Task: estimate the PBEsol ΔSCF on r2SCAN+rVV10 geometries result for a C atom (in CH3; bonded to 3 H, and to 3 Ru of the surface) of reacted SiMe3(OEt) (split into C4H11OSi (on Ru) and CH3 (on Ru)) on bare (0001)-oriented ruthenium surface (surface concentration Γ = 0.99 nm⁻²) (remark: not checked against measurements; other products may be lower).
Answer: core-level C 1s binding-energy shift (relative to C bonded to 3 H and Si in gaseous SiMe3(OEt), after adding the adsorbate-free surface's work function) -0.40 eV